Calculated properties

Formula  Space group  Functional  Electronic DOS at the Fermi energy [per eV per atom]
Ba2Pt9Al16  Immm  DFT (r2SCAN)  0.36